{"compound": "VMoPt4 intermetallic", "space_group": "Pmmm", "method": "r2SCAN", "remark": "metallic, and in good metals electrons carry most of the heat", "B/G ratio": 2.00, "longitudinal sound velocity [km/s]": 5.10, "shear wave velocity [km/s]": 2.79, "Debye velocity [km/s]": 3.11, "Debye temperature θ_D [K]": 377, "κ_L,min [W/(m·K)]": 0.98}
{"compound": "TaVO4", "space_group": "Cmmm", "method": "r²SCAN+U", "B/G ratio": 2.25, "longitudinal sound velocity [km/s]": 7.00, "shear wave velocity [km/s]": 3.70, "Debye velocity [km/s]": 4.13, "Debye temperature θ_D [K]": 551, "κ_L,min [W/(m·K)]": 1.6}
{"compound": "Co3Fe4(PO4)6", "space_group": "P-1", "method": "r²SCAN+U", "B/G ratio": 2.08, "longitudinal sound velocity [km/s]": 7.19, "shear wave velocity [km/s]": 3.89, "Debye velocity [km/s]": 4.34, "Debye temperature θ_D [K]": 580, "κ_L,min [W/(m·K)]": 1.7}
{"compound": "Sr2PdZn4Ga3 intermetallic", "space_group": "P-4m2", "method": "r2SCAN", "remark": "metallic, and in good metals electrons carry most of the heat", "B/G ratio": 2.34, "longitudinal sound velocity [km/s]": 4.02, "shear wave velocity [km/s]": 2.10, "Debye velocity [km/s]": 2.34, "Debye temperature θ_D [K]": 257, "κ_L,min [W/(m·K)]": 0.62}